compound & space group & functional & result & experimental value \\
\hline
LiZrTa & P63/mmc & PBE & density 8.507 g/cm³; mean distance to the nearest neighbour 2.758 Å; lattice constant a 4.758 Å; lattice constant c 5.557 Å; mean distance from the Zr site to its 11 nearest neighbours 2.934 Å & - \\
ordered PbS₀.₄Se₀.₆ & #166 & PBE & density 7.705 g/cm³; mean distance to the nearest neighbour 3.057 Å; lattice constant a 4.335 Å; lattice constant c 53.12 Å; mean distance from the Pb site to its 6 nearest neighbours 3.066 Å & - \\
chalcopyrite copper aluminum sulfide & - & PBE & density 3.397 g/cm³; mean distance to the nearest neighbour 2.296 Å; lattice constant a 5.348 Å; lattice constant c 10.57 Å; mean distance from the Al site to its 4 nearest neighbours 2.284 Å & density 3.47 g/cm³ (chalcopyrite), a = 5.32, c = 10.43 Å (chalcopyrite, 298 K) \\
ordered IrSe₁.₅Te₀.₅ & #156 & PBE+D3(BJ) & density 9.844 g/cm³; mean distance to the nearest neighbour 2.544 Å; lattice constant a 3.550 Å; lattice constant c 11.58 Å; mean distance from the Ir site to its 6 nearest neighbours 2.562 Å & - \\
hexagonal tungsten mononitride & #187 & PBEsol & density 16.33 g/cm³; mean distance to the nearest neighbour 2.182 Å; lattice constant a 2.841 Å; lattice constant c 2.877 Å; shortest distance from W to another atom 2.182 Å & density 15940 kg/m³, or 15.94 g/cm³ (hexagonal), a = 2.893, c = 2.826 Å (hexagonal, WC type (Bh), possibly oxygen-containing) \\
NbW₂Re & #99 & PBEsol & density 16.97 g/cm³; mean distance to the nearest neighbour 2.729 Å; lattice constant a 3.158 Å; lattice constant c 6.346 Å; mean distance from the Re site to its 8 nearest neighbours 2.737 Å & - \\
VTiCoSi₂ & #119 & PBE & density 5.000 g/cm³; mean distance to the nearest neighbour 2.434 Å; lattice constant a 3.559 Å; lattice constant c 11.22 Å; mean distance from the V site to its 16 nearest neighbours 3.040 Å & - \\
Li & Fm-3m & PBEsol & density 0.575 g/cm³; mean distance to the nearest neighbour 3.049 Å; lattice constant a 4.311 Å; shortest distance from Li to another atom 3.049 Å & density 0.5445 g/cm³ (ccp, 78 K), a = 4.41 Å (fcc (A1), 79 K, formed by deformation at 80 K) \\
LiSnBi & #216 & PBEsol & density 6.011 g/cm³; mean distance to the nearest neighbour 3.108 Å; lattice constant a 7.178 Å; mean distance from the Sn site to its 4 nearest neighbours 3.108 Å & - \\
NaCl-type tin monophosphide & - & PBEsol & density 5.923 g/cm³; mean distance to the nearest neighbour 2.758 Å; lattice constant a 5.516 Å; shortest distance from Sn to another atom 2.758 Å & density 5.86 g/cm³ (NaCl type, high-pressure phase quenched to ambient, powder X-ray diffraction), a = 5.536 Å (NaCl type) \\
ordered Ti₀.₇₅Zr₀.₂₅O₂ & #115 & r2SCAN & density 4.919 g/cm³; mean distance to the nearest neighbour 1.940 Å; lattice constant a 3.436 Å; lattice constant c 10.38 Å; mean distance from the Ti site to its 4 nearest neighbours 1.922 Å & - \\
InBPSb & #25 & PBE & density 5.249 g/cm³; mean distance to the nearest neighbour 2.223 Å; lattice constant a 3.264 Å; lattice constant b 4.020 Å; lattice constant c 6.711 Å; mean distance from the B site to its 4 nearest neighbours 2.168 Å & - \\